Calculated properties

Na4Cu3FeO8 [#166] by r2SCAN+U -> electron effective mass in the ab plane 1.0 m0
Sm2TbYN4 [P2/m] by r2SCAN -> electron effective mass along b 0.16 m0, conduction-band effective mass at 7° from [10−1] 0.17 m0, conduction-band effective mass at 7° from [101] 0.18 m0
Zr2RuPtBi2 [#122] by r2SCAN -> electron effective mass in the ab plane 0.28 m0, electron effective mass along c 0.26 m0
Li2CdFeCl6 [#1] by r2SCAN+U -> conduction-band effective mass at 4° from [1−1−1] 3.1 m0, conduction-band effective mass at 9° from [11−1] 4.2 m0, conduction-band effective mass at 6° from [1−11] 34 m0
RbGaAl2Cl8 [#148] by r2SCAN+rVV10 -> electron effective mass in the ab plane 0.66 m0, electron effective mass along c 1.1 m0
BaPbF4 [#123] by r2SCAN -> electron effective mass in the ab plane 0.53 m0, electron effective mass along c 0.55 m0
Tl3CeSm2S6 [C2/m] by r2SCAN+rVV10 -> conduction-band effective mass at 19° from [101] 3.8 m0, conduction-band effective mass at 14° from [10−1] 5.8 m0, electron effective mass along b 9.1 m0
Ca3La3(BO3)5 [#186] by r2SCAN -> electron effective mass along c 46 m0
CaPd3F9 [Cc] by r2SCAN -> electron effective mass at 9° from the normal to the bc plane 3.4 m0, electron effective mass along b 7.8 m0, electron effective mass along a direction 9° from [001] 20 m0
NaUBr6 [#5] by r2SCAN+U -> conduction-band effective mass at 13° from [101] 13 m0, electron effective mass along b 17 m0, conduction-band effective mass at 13° from [10−1] 24 m0
zinc pyroarsenate [#12] by r2SCAN -> electron effective mass along a direction 13° from [001] 0.31 m0, electron effective mass at 13° from the normal to the bc plane 0.32 m0, electron effective mass along b 0.33 m0
Rb2Ni2UTe4 [#2] by r2SCAN+rVV10 -> electron effective mass me* at 7° from a 1.0 m0, effective mass of electrons at an angle of 19° to the crystallographic b axis 5.0 m0, electron effective mass at 18° from c* 15 m0
CsBaMnO4 [#62] by r2SCAN+U -> electron effective mass along b 1.6 m0, electron effective mass along c 5.2 m0, electron effective mass me* along the a direction 23 m0
Rb2As2Se3S [#1] by r2SCAN+rVV10 -> electron effective mass me* at 12° from a 0.38 m0, conduction-band effective mass at 14° from [01−1] 2.8 m0, electron effective mass m* along a direction tilted 23° from the reciprocal axis b* 4.9 m0
Ba2CrTaO6 [P63/mmc] by r2SCAN+U -> electron effective mass in the ab plane 0.93 m0
C15H17AuBrN5 [#2] by r2SCAN+rVV10 -> electron effective mass me* along the a direction 0.79 m0, conduction-band effective mass at 17° from [111] 5.8 m0